Computed values

r2SCAN molecular dynamics predicts that a recoiling Ga atom in GaP (#216) (bonded to 4 P, 144-atom cell at 0 K, kicked about 3° off [110], 38° from pointing at a bonded neighbour, on a line that passes 0.2 Å from the Ga atom 3.9 Å ahead) (remark: not checked against measurements) has a threshold displacement energy (for any lasting damage) of 13.7 eV and a threshold displacement energy (for a Frenkel pair, not necessarily of the struck atom) of 13.7 eV.
r2SCAN molecular dynamics predicts that a recoiling S atom in MoS2 (2H polytype, bonded to 3 Mo, 150-atom cell at 0 K, at r2SCAN+rVV10's lattice, kicked about 3° off [10-10], 65° from pointing at a bonded neighbour, on a line that passes 1.4 Å from the Mo atom 3.7 Å ahead) (remark: not checked against measurements) has a threshold displacement energy (for any lasting damage) of 15.0 eV and a threshold displacement energy (for a Frenkel pair, not necessarily of the struck atom) of 15.0 eV.